Simulation summary

crystal, space group, system, theory, remark, result
(110)-oriented monoclinic Mg2Zn3Al2 surface, "C2/m, #12", 11.1-Å-thick slab, HSE06, doubtful: it includes the strain energy of another functional's geometry, γ_surf 0.9 J/m^2
tetragonal Zr2TiGeO8, "I-4, #82", "neutral native Zr interstitial, supercell size: 24 atoms", r²SCAN, doubtful: two programs disagree under PBEsol, maximum site-projected spin moment 0.734 Bohr magnetons
(100)-oriented orthorhombic Ba2MgP2 surface, "Cmc2_1, #36", 6.6-Å-thick slab, BEEF-vdW, doubtful: it includes the strain energy of another functional's geometry, γ_surf 0.9 J/m^2
trigonal ordered Si0.5Ge0.125Sn0.375, "P3m1, #156", "neutral antisite Ge on the Si sublattice (site 3 of 4), 32-atom simulation cell, with respect to the elemental phases", r²SCAN, -, E_f -0.1 eV